At the a fit to the RPA's screening (on r²SCAN's bands) level, Mg2CdTeSe2 [Cmc21] shows an inverse range of the screening of 1.14 Å⁻¹.
At the r²SCAN+rVV10 level, KTl2BS3 [P21/m] shows a net magnetic moment of 0.00 μB per atom.
According to r2SCAN, Cs3AcF6 [P21/c, no. 14] has a volume of 26.3 Å³ per atom.
According to r²SCAN+rVV10, a neutral vacant Cu site in YCu2ScTe4 [P3m1, no. 156] (copper-rich environment) has a formation energy of -0.33 eV.
At the HSE06 level, Al2BiSb [I-42d, no. 122] shows a theoretical band gap of 1.27 eV.
At the r2SCAN level, Ba8Sr8Ca8Mo7SeO48 [F-43m, no. 216] shows a formation energy of -2.85 eV per atom.
According to r2SCAN, Dy2InSe [P63/mmc, no. 194] has a volume of 26.5 Å³ per atom.
At the HSE06 level, K2GeTe4 [P21/c] shows a theoretical least direct gap of 1.84 eV and a theoretical band gap with spin-orbit coupling of 1.65 eV.
At the G0W0 from r²SCAN level, ordered Hf0.5Zr0.5O2 [P21/c, no. 14] shows a theoretical band gap by G0W0 of 5.92 eV.
At the r²SCAN+rVV10 level, Cs3Sb2Br9 [P-3m1, no. 164] shows a net magnetic moment of 0.00 μB per atom.
According to r2SCAN, Pd3Te2 [Ibam, no. 72] has a net magnetic moment of 0.00 μB per atom.
At the r2SCAN level, Ra2ZrS4 [I4/mmm, no. 139] shows a bulk modulus of 58 GPa.